First-principles data

PBEsol gives hexagonal Pt₅In (P6̄2m) (remark: without LO-TO splitting) a highest optical phonon frequency at Γ of 182 1/cm.